DFT results

With r²SCAN, we obtain for As₂CrMo [Pmc2₁, No. 26] a shear modulus of 79.3 GPa, a Young's modulus of 192 GPa, a Poisson ratio of 0.21, a density of 7.59 g/cm³, a hydrostatic bulk modulus of 110 GPa and a universal anisotropy index of 0.63. Calculations on Bi₄SrTi₃ [Fmmm, No. 69] with r2SCAN+rVV10 yield a shear modulus of 40.0 GPa, a Young's modulus of 98.2 GPa, a Poisson ratio of 0.23, a density of 8.88 g/cm³, a hydrostatic bulk modulus of 59.7 GPa and a universal anisotropy index of 0.21. Experiment gives Sm2Si2O7 (P-1) a density of 5.1 g/cm³ (type F (triclinic), powder, 293 K, pycnometer). Calculations on Sm2Si2O7 [P-1] with r²SCAN yield a shear modulus of 42.3 GPa, a Young's modulus of 110 GPa, a Poisson ratio of 0.30, a density of 5.24 g/cm³, a hydrostatic bulk modulus of 83.7 GPa and a universal anisotropy index of 2.0. In the lab, Sc2Te3 (hexagonal) shows a density of 5.29 g/cm³ (298 K). With r2SCAN+rVV10, we obtain for scandium(III) telluride (Sc₂Te₃) [Fddd, No. 70] a shear modulus of 28.0 GPa, a Young's modulus of 68.6 GPa, a Poisson ratio of 0.22, a density of 5.29 g/cm³, a hydrostatic bulk modulus of 41.5 GPa and a universal anisotropy index of 0.13. Calculations on HfRhZr₂ [Cmcm, No. 63] with r²SCAN yield a shear modulus of 38.0 GPa, a Young's modulus of 102 GPa, a Poisson ratio of 0.35, a density of 9.36 g/cm³, a hydrostatic bulk modulus of 112 GPa and a universal anisotropy index of 0.41. Calculations on FeGa₆Rh₅ [Immm, No. 71] with r²SCAN yield a shear modulus of 81.0 GPa, a Young's modulus of 213 GPa, a Poisson ratio of 0.32, a density of 10.3 g/cm³, a hydrostatic bulk modulus of 194 GPa and a universal anisotropy index of 0.12. Calculations on C₂GaTi₄ [Cmcm, No. 63] with r²SCAN yield a shear modulus of 121 GPa, a Young's modulus of 295 GPa, a Poisson ratio of 0.22, a density of 5.21 g/cm³, a hydrostatic bulk modulus of 178 GPa and a universal anisotropy index of 0.28. Calculations on ordered Cd₀.₈₇₅Zn₀.₁₂₅Te [F-43m, No. 216] with r2SCAN+rVV10 yield a shear modulus of 14.5 GPa, a Young's modulus of 39.2 GPa, a Poisson ratio of 0.35, a density of 5.76 g/cm³, a hydrostatic bulk modulus of 43.6 GPa and a universal anisotropy index of 0.94. With r²SCAN, we obtain for Cu3Au2Zn3 [Pmmm] a shear modulus of 38.1 GPa, a Young's modulus of 105 GPa, a Poisson ratio of 0.38, a density of 11.7 g/cm³, a hydrostatic bulk modulus of 141 GPa and a universal anisotropy index of 1.9. Calculations on Mn₁₂P₇Tb₂ [P-6, No. 174] with r²SCAN yield a shear modulus of 77.4 GPa, a Young's modulus of 180 GPa, a Poisson ratio of 0.16, a density of 6.67 g/cm³, a hydrostatic bulk modulus of 88.9 GPa and a universal anisotropy index of 0.05. With r²SCAN, we obtain for BaSr3Zn4 [P4/mmm] a shear modulus of 17.9 GPa, a Young's modulus of 43.7 GPa, a Poisson ratio of 0.23, a density of 4.51 g/cm³, a hydrostatic bulk modulus of 26.5 GPa and a universal anisotropy index of 0.07. With r²SCAN, we obtain for ordered FeAs₀.₅P₁.₅ [Pm, No. 6] a shear modulus of 156 GPa, a Young's modulus of 362 GPa, a Poisson ratio of 0.16, a density of 5.87 g/cm³, a hydrostatic bulk modulus of 174 GPa and a universal anisotropy index of 0.43. Calculations on CFe₂SiY [Cmcm, No. 63] with r²SCAN yield a shear modulus of 83.0 GPa, a Young's modulus of 209 GPa, a Poisson ratio of 0.26, a density of 5.89 g/cm³, a hydrostatic bulk modulus of 142 GPa and a universal anisotropy index of 0.56. With r²SCAN, we obtain for Au₄Sc [I4/m, No. 87] a shear modulus of 43.6 GPa, a Young's modulus of 119 GPa, a Poisson ratio of 0.36, a density of 15.6 g/cm³, a hydrostatic bulk modulus of 144 GPa and a universal anisotropy index of 0.81. With r²SCAN, we obtain for LaO₄Sc₂ [Fd-3m, No. 227] a shear modulus of 41.5 GPa, a Young's modulus of 114 GPa, a Poisson ratio of 0.37, a density of 4.86 g/cm³, a hydrostatic bulk modulus of 147 GPa and a universal anisotropy index of 1.8. Calculations on AuMnPd₄ [Cmmm, No. 65] with r²SCAN yield a shear modulus of 53.8 GPa, a Young's modulus of 146 GPa, a Poisson ratio of 0.35, a density of 12.3 g/cm³, a hydrostatic bulk modulus of 165 GPa and a universal anisotropy index of 1.4. With r2SCAN+rVV10, we obtain for Ag₂GaInTe₄ [I-4, No. 82] a shear modulus of 15.3 GPa, a Young's modulus of 41.4 GPa, a Poisson ratio of 0.35, a density of 5.95 g/cm³, a hydrostatic bulk modulus of 46.8 GPa and a universal anisotropy index of 0.85. Calculations on In₂Sc₅Zr [Pbam, No. 55] with r²SCAN yield a shear modulus of 43.7 GPa, a Young's modulus of 109 GPa, a Poisson ratio of 0.24, a density of 4.91 g/cm³, a hydrostatic bulk modulus of 70.2 GPa and a universal anisotropy index of 0.61. With r²SCAN, we obtain for CrGe₂La₆S₁₄ [P1, No. 1] a shear modulus of 32.4 GPa, a Young's modulus of 83.0 GPa, a Poisson ratio of 0.28, a density of 4.50 g/cm³, a hydrostatic bulk modulus of 63.3 GPa and a universal anisotropy index of 0.13. With r²SCAN, we obtain for Co₂IrNi₂ [C2/m, No. 12] a shear modulus of 97.6 GPa, a Young's modulus of 258 GPa, a Poisson ratio of 0.32, a density of 12.3 g/cm³, a hydrostatic bulk modulus of 239 GPa and a universal anisotropy index of 1.3. With r²SCAN, we obtain for Bi₂Hf₃MnZr₃ [P-62m, No. 189] a shear modulus of 56.0 GPa, a Young's modulus of 143 GPa, a Poisson ratio of 0.27, a density of 10.6 g/cm³, a hydrostatic bulk modulus of 103 GPa and a universal anisotropy index of 0.48. With r²SCAN, we obtain for Cr₈MoV₂ [C2/m, No. 12] a shear modulus of 97.2 GPa, a Young's modulus of 229 GPa, a Poisson ratio of 0.18, a density of 7.02 g/cm³, a hydrostatic bulk modulus of 119 GPa and a universal anisotropy index of 0.32. Calculations on CaS₂Y [R-3m, No. 166] with r²SCAN yield a shear modulus of 52.6 GPa, a Young's modulus of 129 GPa, a Poisson ratio of 0.23, a density of 3.67 g/cm³, a hydrostatic bulk modulus of 78.9 GPa and a universal anisotropy index of 0.77. With r²SCAN, we obtain for Hf₂MoZr [P4/mmm, No. 123] a shear modulus of 34.3 GPa, a Young's modulus of 93.6 GPa, a Poisson ratio of 0.37, a density of 11 g/cm³, a hydrostatic bulk modulus of 115 GPa and a universal anisotropy index of 0.58. With r²SCAN, we obtain for NiPtSi₂ [P2₁/m, No. 11] a shear modulus of 86.2 GPa, a Young's modulus of 224 GPa, a Poisson ratio of 0.30, a density of 9.51 g/cm³, a hydrostatic bulk modulus of 187 GPa and a universal anisotropy index of 0.40. With r2SCAN+rVV10, we obtain for Sr₄Te₅Y [I4/m, No. 87] a shear modulus of 25.7 GPa, a Young's modulus of 64.1 GPa, a Poisson ratio of 0.24, a density of 5.13 g/cm³, a hydrostatic bulk modulus of 41.9 GPa and a universal anisotropy index of 1.4. Calculations on B₄LuRh₄ [P4₂/nmc, No. 137] with r²SCAN yield a shear modulus of 99.5 GPa, a Young's modulus of 263 GPa, a Poisson ratio of 0.32, a density of 10.1 g/cm³, a hydrostatic bulk modulus of 249 GPa and a universal anisotropy index of 0.47. Calculations on GeTiY [P4/nmm, No. 129] with r²SCAN yield a shear modulus of 60.6 GPa, a Young's modulus of 149 GPa, a Poisson ratio of 0.23, a density of 5.50 g/cm³, a hydrostatic bulk modulus of 91.5 GPa and a universal anisotropy index of 0.56. Calculations on CO₃Zr₈ [C2/m, No. 12] with r²SCAN yield a shear modulus of 88.7 GPa, a Young's modulus of 225 GPa, a Poisson ratio of 0.27, a density of 6.67 g/cm³, a hydrostatic bulk modulus of 161 GPa and a universal anisotropy index of 0.88. Calculations on Al₂Pt₉V [P4/mmm, No. 123] with r²SCAN yield a shear modulus of 100 GPa, a Young's modulus of 265 GPa, a Poisson ratio of 0.32, a density of 17.5 g/cm³, a hydrostatic bulk modulus of 251 GPa and a universal anisotropy index of 0.19. Calculations on TiV2W5 [I4/mmm] with r²SCAN yield a shear modulus of 68.3 GPa, a Young's modulus of 188 GPa, a Poisson ratio of 0.38, a density of 14.7 g/cm³, a hydrostatic bulk modulus of 258 GPa and a universal anisotropy index of 0.27. With r2SCAN+rVV10, we obtain for Rb3ScAs2 [Ibam] a shear modulus of 9.6 GPa, a Young's modulus of 24.7 GPa, a Poisson ratio of 0.28, a density of 3.44 g/cm³, a hydrostatic bulk modulus of 18.4 GPa and a universal anisotropy index of 0.46.